Calculated properties

Crystal & System & Functional & Effective CN of Mg & Mean bond distance of Mg to its bonded neighbours [angstrom] & Effective CN of N & Mean bond distance of N to its bonded neighbours [angstrom] \\
\hline
Al0.67Sc0.33N in the flat-layer P6_3/mmc-type hexagonal structure (planarity imposed), with Mg on 4.17% and Si on 4.17% of cation sites & stress-free, Al28Sc16Si2Mg2N48 SQS supercell, one configuration & r2SCAN+rVV10 & 4.6 & 2.105 & 4.5 & 2.010 \\